Calculated properties

## ordered LiBS$_{0.5}$TeSe$_{0.5}$ (No. 5)
DFT-PBEsol results
formation energy: -0.43 eV/atom

## AlZnCuSe$_3$ (No. 8)
DFT-PBEsol results
formation energy: -0.61 eV/atom